Computed values

amorphous SiO2 on amorphous InGaZnO4 (model 2), O atom (bonded to 1 Si at 1.62 Å and 2 In at 2.04 to 2.36 Å; 3.1 Å from the defect's centre; 0.5 Å into the amorphous InGaZnO4 from the interface) at an O vacancy with added 2 H (charge +2; 1.1 Å into the amorphous SiO2 from the interface) in a stack / PBEsol ΔSCF on HSE06 geometries (remark: atoms' shifts narrowly missed their lab check; one small model of the interface) / core-level O 1s binding-energy shift (relative to the mean line inside the amorphous InGaZnO4 without the defect) 1.66 eV / initial-state part of the O 1s shift (relative to the mean line inside the amorphous InGaZnO4 without the defect) 0.95 eV / final-state (screening) part of the O 1s shift (relative to the mean line inside the amorphous InGaZnO4 without the defect) 0.71 eV